Relaxed structures from a DFT study of interstitial C near the interface of Al2O3 on 4H-SiC(0001)

They can include metastable forms and reference structures, such as a clean host or a free molecule. Learned potentials proposed many of the starting structures, and made any amorphous part.

A periodic cell (Al100C151H8O162Si150, charge +1, net moment 1 μB), relaxed in HSE06:
571
Lattice="10.6706 11.0892 0 -11.5242 11.0892 0 0.2194 0.2714 24.2736" pbc="T T T"
C 5.585 9.622 0.141
C -3.354 11.878 0.128
C 7.747 11.879 0.118
C -0.777 3.075 0.229
C -3.791 3.736 0.218
C -4.616 6.646 0.23
C 3.423 7.504 0.245
C 0.428 8.198 0.211
C -5.515 9.619 0.186
C 2.577 10.473 0.244
C -1.204 14.162 0.224
C -4.215 14.827 0.213
C -7.247 15.508 0.16
C 3.851 15.517 0.184
C -5.037 17.734 0.188
C 0.025 19.284 0.205
C -2.808 20.002 0.173
C 0.066 0.09 0.272
C -7.667 7.508 0.28
C -2.426 8.903 0.258
C -8.506 10.473 0.271
C -0.379 11.171 0.29
C -6.352 12.6 0.324
C 4.741 12.597 0.32
C 2.213 2.329 0.369
C 1.286 5.226 0.369
C -1.643 5.969 0.434
C 1.783 13.414 0.374
C 0.861 16.313 0.368
C -2.066 17.059 0.427
Si 4.733 6.168 0.71
Si 6.947 8.407 0.671
Si -2.496 2.513 0.792
Si -6.361 6.181 0.771
Si -4.209 8.392 0.796
Si 3.906 9.211 0.843
Si 9.012 10.678 0.828
Si -5.044 11.346 0.809
Si 6.054 11.344 0.79
Si -2.923 13.601 0.793
Si 5.175 14.349 0.849
Si -5.919 14.351 0.845
Si 0.459 1.835 0.882
Si -3.372 5.439 0.907
Si 1.698 7.007 0.861
Si -7.177 9.202 0.906
Si -10.218 9.893 0.875
Si 0.866 9.89 0.878
Si -2.105 10.672 0.859
Si 0.026 12.92 0.884
Si -3.799 16.53 0.892
Si 1.284 18.09 0.87
Si 2.633 4.046 0.996
Si -1.191 7.691 0.992
Si 3.058 12.148 0.983
Si -8.036 12.154 0.985
Si 2.205 15.132 1.004
Si -1.599 18.782 0.967
Si -0.396 4.731 1.058
Si -0.82 15.819 1.054
C 7.013 8.462 2.548
C -2.501 2.513 2.726
C -6.363 6.215 2.709
C 4.735 6.219 2.65
C -4.196 8.431 2.717
C 3.889 9.196 2.724
C 9.046 10.671 2.732
C -5.059 11.383 2.729
C 6.039 11.371 2.722
C -2.93 13.607 2.728
C 0.497 1.803 2.776
C 2.621 4.025 2.846
C -3.37 5.462 2.793
C 1.746 6.961 2.779
C -1.222 7.699 2.848
C -7.206 9.199 2.78
C -10.174 9.921 2.768
C 0.913 9.917 2.775
C -2.081 10.662 2.758
C -8.051 12.144 2.83
C 3.045 12.127 2.833
C 0.059 12.884 2.78
C 5.171 14.346 2.755
C -5.925 14.364 2.757
C -3.799 16.559 2.788
C 1.331 18.046 2.774
C -1.621 18.793 2.824
C -0.383 4.735 2.89
C 2.187 15.102 2.851
C -0.81 15.823 2.886
Si 5.288 7.97 3.025
Si 7.342 10.165 3.325
Si -1.22 1.303 3.383
Si -2.107 4.226 3.433
Si -5.083 4.986 3.389
Si 3.047 5.759 3.404
Si -2.945 7.196 3.409
Si -5.914 7.939 3.359
Si -8.906 8.683 3.408
Si 2.186 8.683 3.399
Si -0.807 9.435 3.417
Si -3.788 10.156 3.379
Si -6.756 10.904 3.415
Si 4.343 10.882 3.41
Si -9.766 11.643 3.415
Si 1.322 11.638 3.418
Si -1.662 12.386 3.395
Si -4.638 13.115 3.366
Si 6.461 13.106 3.362
Si -7.613 13.874 3.435
Si 3.482 13.864 3.435
Si -2.533 15.318 3.43
Si -5.517 16.098 3.385
Si 2.623 16.837 3.416
Si -3.339 18.292 3.359
Si -1.211 20.528 3.402
Si 0.91 3.508 3.459
Si 0.051 6.471 3.464
Si 0.479 14.591 3.461
Si -0.355 17.559 3.452
C 5.618 8.053 4.789
C 7.354 10.193 5.248
C -1.223 1.306 5.285
C 0.893 3.494 5.336
C -2.103 4.234 5.318
C 2.985 5.702 5.312
C 0.034 6.462 5.341
C -2.952 7.202 5.301
C -5.925 7.939 5.269
C -8.907 8.679 5.301
C 2.113 8.684 5.308
C -0.832 9.436 5.307
C -3.802 10.158 5.279
C -6.777 10.9 5.302
C 4.309 10.874 5.315
C -9.766 11.64 5.305
C 1.318 11.639 5.311
C -1.666 12.388 5.297
C -4.65 13.116 5.278
C 6.444 13.101 5.272
C -7.631 13.86 5.322
C 3.468 13.856 5.319
C 0.477 14.592 5.337
C -2.531 15.334 5.317
C -5.532 16.099 5.304
C 5.588 16.073 5.287
C 2.621 16.82 5.308
C -0.35 17.548 5.329
C -3.303 18.285 5.272
C -1.212 20.526 5.295
C 4.71 7.817 5.694
Si 0.476 1.773 5.938
Si 2.585 3.97 5.949
Si -0.395 4.73 5.949
Si -3.379 5.478 5.924
Si -1.252 7.705 5.932
Si -4.229 8.436 5.919
Si 7.089 8.495 5.912
Si -7.2 9.171 5.921
Si -10.178 9.913 5.928
Si 0.85 9.929 5.942
Si -2.109 10.665 5.923
Si 9.048 10.683 5.911
Si -5.075 11.388 5.917
Si 6.029 11.38 5.913
Si -8.059 12.126 5.929
Si 3.024 12.142 5.935
Si 0.039 12.871 5.942
Si -2.954 13.609 5.93
Si 8.144 13.602 5.924
Si -5.92 14.341 5.93
Si 5.18 14.35 5.92
Si 2.187 15.096 5.939
Si -0.81 15.827 5.943
Si -3.802 16.577 5.925
Si 4.323 17.311 5.925
Si 1.349 18.045 5.944
Si -1.608 18.792 5.921
Si 1.723 6.95 5.961
Si 4.633 6.022 6.087
Si 3.683 9.29 6.085
C 0.472 1.769 7.82
C 2.603 3.989 7.837
C -0.389 4.731 7.829
C -3.369 5.484 7.804
C 1.745 6.947 7.842
C -1.244 7.707 7.808
C -4.233 8.435 7.805
C 6.842 8.428 7.772
C -7.212 9.172 7.815
C 0.889 9.91 7.829
C -2.105 10.662 7.807
C 9.001 10.657 7.795
C -5.085 11.383 7.801
C 6.011 11.38 7.795
C -8.066 12.129 7.812
C 3.023 12.136 7.82
C 0.044 12.867 7.825
C -2.962 13.61 7.818
C 8.137 13.602 7.811
C -5.923 14.351 7.82
C 5.179 14.354 7.806
C 2.183 15.093 7.823
C -0.814 15.826 7.824
C -3.799 16.577 7.804
C 4.318 17.311 7.812
C 1.33 18.038 7.826
C -1.663 18.795 7.796
C 0.48 20.991 7.811
C 4.714 6.171 7.922
C 3.83 9.205 7.925
Si -0.823 2.996 8.437
Si -1.669 5.986 8.447
Si -2.532 8.934 8.443
Si 8.575 8.932 8.434
Si -0.396 11.138 8.446
Si -3.395 11.88 8.445
Si 7.707 11.877 8.438
Si -6.354 12.619 8.433
Si 4.74 12.631 8.429
Si -1.251 14.094 8.44
Si 3.896 15.586 8.44
Si -2.089 17.076 8.442
Si -0.804 22.215 8.435
Si 1.316 5.215 8.475
Si -4.644 6.708 8.454
Si 3.431 7.442 8.51
Si 0.455 8.18 8.466
Si -5.507 9.659 8.46
Si 5.577 9.673 8.468
Si -8.49 10.409 8.454
Si 2.563 10.447 8.52
Si -9.345 13.352 8.459
Si 1.754 13.375 8.455
Si -4.22 14.864 8.464
Si 6.88 14.865 8.455
Si -7.218 15.536 8.509
Si 0.897 16.315 8.461
Si -5.076 17.782 8.466
Si 3.035 18.538 8.455
Si 0.047 19.266 8.45
C -0.837 2.983 10.314
C -1.65 6.003 10.315
C -4.639 6.704 10.336
C -2.536 8.941 10.318
C 8.558 8.937 10.304
C -0.384 11.121 10.326
C -3.418 11.874 10.339
C 7.681 11.87 10.33
C -6.356 12.637 10.302
C 4.74 12.64 10.298
C -1.265 14.078 10.316
C 3.896 15.578 10.332
C -2.078 17.093 10.31
C -5.071 17.797 10.341
C 3.021 18.532 10.349
C 0.048 19.251 10.339
C -0.806 22.2 10.313
C 1.318 5.202 10.378
C 3.437 7.441 10.39
C 0.471 8.166 10.356
C -5.521 9.652 10.362
C 5.575 9.652 10.364
C -8.496 10.422 10.356
C 2.583 10.441 10.404
C -9.339 13.362 10.366
C 1.761 13.376 10.363
C -4.214 14.891 10.378
C 6.891 14.888 10.367
C -7.211 15.558 10.383
C 0.892 16.296 10.365
Si 0.46 1.755 10.901
Si -0.424 4.723 10.943
Si -2.114 10.659 10.913
Si 8.988 10.656 10.902
Si 0.036 12.856 10.905
Si -2.979 13.595 10.905
Si 8.119 13.592 10.898
Si -5.907 14.344 10.944
Si 5.192 14.358 10.918
Si 2.194 15.099 10.949
Si -0.847 15.816 10.94
Si 4.33 17.31 10.941
Si 0.473 20.967 10.949
Si 2.606 3.992 10.976
Si -3.321 5.546 11.035
Si 4.754 6.214 10.965
Si 1.731 6.918 10.991
Si -1.256 7.725 10.966
Si -4.233 8.421 10.996
Si 6.864 8.423 10.999
Si -7.228 9.163 10.957
Si 3.863 9.172 10.975
Si 0.883 9.885 10.977
Si -5.131 11.377 10.982
Si 5.967 11.384 10.98
Si -8.043 12.15 10.965
Si 3.052 12.17 10.98
Si -3.746 16.637 11.037
Si 1.319 18.01 10.966
Si -1.675 18.813 10.953
H 0.478 1.707 12.375
H 0.064 12.811 12.379
H 4.302 17.283 12.431
O -0.537 4.659 12.523
H 4.746 6.192 12.454
O -2.033 10.738 12.544
O 9.068 10.736 12.533
O -0.967 15.751 12.52
O 1.812 6.871 12.649
O -1.365 7.9 12.616
O -4.198 8.288 12.592
O 6.906 8.298 12.593
O -7.354 9.253 12.606
O 3.756 9.265 12.621
O 0.863 9.673 12.616
O -5.358 11.421 12.607
O 5.738 11.428 12.605
O -7.895 12.243 12.639
O -3.095 13.537 12.564
O 8.004 13.527 12.557
O -5.914 14.272 12.611
O 5.192 14.289 12.588
O 2.359 15.116 12.627
O 1.402 17.965 12.626
O -1.785 18.996 12.601
O 0.453 20.767 12.589
O 2.76 4.008 12.652
O -3.113 5.719 12.659
O 3.208 12.268 12.652
O -3.541 16.819 12.658
Al -6.856 10.822 13.477
Al 4.237 10.836 13.48
Al -2.999 7.429 13.556
Al -7.514 13.986 13.574
Al 3.612 14.016 13.555
Al -3.415 18.525 13.55
Al -1.735 4.099 13.673
Al 1.987 8.479 13.699
Al -0.942 9.43 13.698
Al 9.136 12.132 13.744
Al -2.159 15.174 13.671
Al 1.581 19.577 13.671
Al -1.355 20.526 13.683
Al -1.965 12.126 13.757
Al -4.619 13.459 13.766
Al 6.483 13.462 13.756
Al 2.126 16.512 13.933
Al 2.545 5.414 13.953
O -0.771 2.614 14.134
O -1.193 13.695 14.133
O -0.631 11.11 14.418
O 10.483 11.121 14.395
O -3.352 3.778 14.584
O -2.412 8.906 14.617
O -8.382 10.146 14.591
O 2.703 10.135 14.605
O -3.572 12.119 14.604
O 7.53 12.12 14.596
O -6.386 13.039 14.645
O 4.727 13.065 14.638
O -3.779 14.867 14.591
O -2.824 20.001 14.607
O 3.929 4.391 14.738
O 2.866 7.081 14.734
O 3.511 15.492 14.725
O 2.448 18.174 14.719
O 0.461 8.764 14.791
O 0.047 19.858 14.768
Al 1.077 11.043 14.887
Al -10.005 11.055 14.871
O -9.498 12.771 14.874
O 1.586 12.751 14.899
O 1.259 4.549 14.969
O 0.841 15.633 14.954
Al 0.702 2.801 15.059
O -1.328 5.22 15.059
O -5.95 10.463 15.135
O 5.128 10.499 15.147
Al 0.276 13.885 15.065
O -1.749 16.298 15.056
O -3.47 6.819 15.24
O -3.883 17.913 15.233
Al -3.143 5.14 15.728
Al -3.557 16.235 15.724
Al -4.417 11.179 15.779
Al 6.683 11.192 15.776
Al 0.137 5.489 15.991
Al -0.28 16.573 15.979
Al -7.279 9.618 16.062
Al 3.808 9.624 16.073
Al -2.952 8.382 16.223
Al 4.318 12.463 16.238
Al -3.37 19.478 16.213
Al -6.782 12.467 16.253
Al -7.083 15.481 16.424
Al 4.019 15.482 16.412
Al 2.837 7.166 16.492
Al 2.414 18.253 16.477
O -0.139 2.395 16.636
O 0.973 6.89 16.636
Al 0.369 8.617 16.617
O -10.513 10.682 16.612
O 0.572 10.675 16.632
O -0.578 13.485 16.639
O 0.55 17.978 16.617
Al -0.05 19.706 16.595
O -6.571 8.009 16.825
O 4.523 8.014 16.818
O -8.789 8.884 16.832
O -5.297 15.466 16.761
O 5.806 15.467 16.755
O 2.304 8.886 16.861
O -3.732 10.015 16.898
O 7.364 10.019 16.883
O -5.122 12.47 16.895
O 5.975 12.474 16.895
O -7.627 11.12 17.023
O 3.462 11.129 17.034
O -7.474 13.862 17.142
O 3.626 13.863 17.126
O -1.817 19.547 17.148
O -1.399 8.453 17.159
O -2.21 5.07 17.322
O 3.252 5.538 17.269
O -2.632 16.172 17.322
O 2.829 16.624 17.257
Al 0.237 0.949 17.561
O 0.344 4.706 17.645
Al -0.203 12.041 17.568
O -0.076 15.793 17.634
O -3.808 7.449 17.715
Al -4.676 14.038 17.692
Al 6.423 14.04 17.695
O -4.233 18.545 17.702
Al -1.06 3.57 17.755
Al -1.49 14.668 17.755
Al -9.178 10.437 17.851
Al 1.909 10.45 17.863
O -2.997 13.726 18.091
O 8.103 13.719 18.09
Al -5.47 7.785 18.201
Al 5.629 7.788 18.192
Al 1.878 5.17 18.415
Al -2.458 6.481 18.363
O -9.678 12.181 18.378
O 1.408 12.197 18.382
Al 1.457 16.258 18.405
Al -2.871 17.595 18.355
O -1.449 11.233 18.546
O 9.65 11.227 18.523
O 0.574 9.062 18.627
Al -8.249 13.199 18.581
Al 2.849 13.203 18.566
O 0.164 20.158 18.606
Al -3.967 10.316 18.683
Al 7.122 10.318 18.669
O -5.545 9.483 18.89
O 5.54 9.492 18.872
Al -1.203 9.065 18.98
Al -1.617 20.192 18.971
O -0.462 2.612 19.233
O 2.374 3.556 19.203
O -0.897 13.714 19.239
O 1.952 14.646 19.198
O -8.388 9.979 19.337
O -1.281 7.24 19.428
O 2.68 10.012 19.362
Al 8.724 12.548 19.395
Al -2.378 12.557 19.401
O -5.355 14.551 19.36
O 5.737 14.554 19.36
O -1.695 18.35 19.424
O -5.738 6.463 19.515
O 5.364 6.459 19.501
O 6.946 11.902 19.549
O -6.923 12.276 19.48
O 4.171 12.285 19.476
O -2.903 9.309 19.621
O 8.184 9.303 19.594
O -4.154 11.904 19.553
O 1.692 6.433 19.687
Al -6.785 10.469 19.669
Al 4.301 10.475 19.655
O 1.274 17.518 19.677
O -2.967 5.516 19.77
Al 1.779 8.415 19.831
O -3.385 16.627 19.764
Al 1.354 19.511 19.832
Al -4.623 5.12 19.946
Al -5.039 16.21 19.929
Al 1.01 2.841 20.116
Al 0.586 13.926 20.107
Al -5.603 13.139 20.451
Al 5.49 13.142 20.451
O -7.734 8.115 20.629
O 3.391 8.132 20.581
Al -1.673 6.29 20.929
Al -2.084 17.393 20.918
O -1.306 20.823 20.886
Al 4.425 6.887 21.04
O -0.886 9.699 20.976
O -9.996 12.461 21.036
Al -6.668 6.887 21.058
O 1.084 12.461 21.05
O 0.678 4.178 21.2
O -1.912 12.25 21.205
O 9.196 12.253 21.201
O 0.262 15.263 21.197
Al 1.501 5.811 21.429
Al -2.58 9.19 21.418
Al 8.549 9.202 21.378
O -6.585 10.316 21.433
O 4.515 10.329 21.42
Al 1.093 16.89 21.419
O 1.372 9.061 21.52
Al -0.377 11.359 21.5
Al 10.738 11.355 21.487
O 0.942 20.202 21.519
O 3.423 5.471 21.602
O -7.104 13.639 21.608
O 3.994 13.645 21.61
O 3.001 16.556 21.609
O -0.082 6.835 21.742
O -2.818 7.402 21.719
O -0.481 17.93 21.73
O -3.22 18.51 21.721
O -4.653 5.146 21.785
O 5.729 7.873 21.836
O -4.319 13.431 21.793
O 6.775 13.428 21.791
O -5.067 16.236 21.767
O -5.373 7.872 21.861
O -1.854 4.694 22.022
Al -8.065 9.327 22.044
Al 3.031 9.33 22.015
O -3.831 10.359 21.976
O 7.291 10.353 21.962
O -2.271 15.794 22.017
Al -8.544 12.527 22.133
Al 2.555 12.538 22.122
Al 5.763 9.597 22.449
Al -3.27 12.032 22.383
Al 7.836 12.035 22.37
Al -3.442 3.956 22.522
Al -0.012 8.524 22.525
Al -5.348 9.592 22.492
Al -3.862 15.05 22.515
Al -4.629 17.872 22.536
Al -0.393 19.591 22.534
Al -4.213 6.783 22.574
Al -7.585 15.146 22.606
Al 3.52 15.152 22.624
Al -0.259 4.216 22.741
Al -0.679 15.305 22.736
O -8.321 10.961 23.048
O 2.75 10.964 23.024
O 3.518 8.049 23.111
O -7.564 8.06 23.146
O -1.74 9.141 23.137
O -11.096 11.491 23.136
O -2.081 20.277 23.072
O 2.612 2.812 23.189
O 1.228 5.261 23.232
O -0.046 11.436 23.152
O 2.19 13.901 23.195
O 0.804 16.349 23.229
H -6.16 12.87 23.504
H 4.93 12.868 23.5
H -1.37 6.288 23.62
H -1.801 17.367 23.612
